a free-standing (001) film of 6 cation layers cut from monoclinic (P21/c) Hf0.5Zr0.5O2, Hf and Zr in alternate planes, 2×1 cell, bare, doped with 1 Sr for Hf and 1 O vacancy per 53 Å² cell, dopants in the middle layers / LDA on r2SCAN+rVV10 geometries (remark: not checked against measurements) / solution energy (taking up rock-salt SrO and giving off monoclinic HfO2) 0.974 eV per Sr